Computed values

crystal  method  enthalpy of formation [eV per atom]
AlTa4C3 MAX phase  r2SCAN  -0.7